DFT-PBEsol predicts that Ga$_{2}$NAs (R3m) has a density of 5.698 g/cm³, a mean NN distance of 2.089 Å, an a-axis lattice constant of 3.574 Å, a c lattice constant of 18.05 Å and a mean N-site bond distance (CN = 4) of 2.081 Å.
DFT-PBE predicts that TaGaBa$_{2}$O$_{6}$ (P4/mmm) has a ΔH$_{f}$ of -2.7 eV/atom.
DFT-r2SCAN gives a 2D sheet of ReMoSe$_{4}$ an electronic density of states near the Fermi level (within about 0.2 eV) of 0.455 states/eV per atom.
DFT-r2SCAN predicts that CaI2 (Pnnm) (+1.6% uniaxial strain along [010]) has a static dielectric constant of 7.